Computed values

LDA predicts that S substituting for Te (site 2 of 3) in Zn2SeTe (Cm) (1 in 9) (remark: doubtful: it includes the strain energy of another functional's geometry) has a substitution energy E_sub of -0.84 eV.

r²SCAN+D3(BJ)-ATM predicts that Ca substituting for Mo in A15 Mo3Si (Pm-3n) (1 in 24) has a substitution energy E_sub of 2.89 eV.

PET-OMAD-S (machine-learned potential) predicts that a substitutional Pb impurity at the In site in InGa3As4 (P3m1, #156) (substituted fraction x = 1/4) has a substitution energy E_sub of 1.08 eV.

GAM predicts that a substitutional vanadium impurity at the Cr site in chromium dinitride (P63/mmc, #194) (substituted fraction x = 1/18) has a substitution energy E_sub of -0.85 eV.

LDA predicts that a substitutional Sn impurity at the Al site (next to 4 As) in Ga5Al2As6Sb (R3m, #160) (substituted fraction x = 1/6) (remark: doubtful: it includes the strain energy of another functional's geometry) has a substitution energy E_sub of 1.60 eV.

HSE06 predicts that a substitutional Ta impurity at the Hf site in Ba3Hf2ZrO9 (P-3m1, #164) (substituted fraction x = 1/6) (remark: doubtful: it includes the strain energy of another functional's geometry) has a substitution energy E_sub of 3.33 eV.

BEEF-vdW predicts that a substitutional Ga impurity at the Al site (site 1 of 3) in MgAl6HfN8 (C2/m, #12) (substituted fraction x = 1/12) has a substitution energy E_sub of 2.67 eV.

PBEsol predicts that a substitutional Si impurity at the Ge site (site 2 of 3) in Sn2Ge3 (C2/m, #12) (substituted fraction x = 1/18) has a substitution energy E_sub of 0.19 eV.